{"compound": "triclinic Li2Ga2S2TeSe", "space_group": "#1", "method": "DFT-PBEsol", "formation energy referenced to the Cc phases of LiGaSTe and LiGaSSe [meV/atom]": 4.098}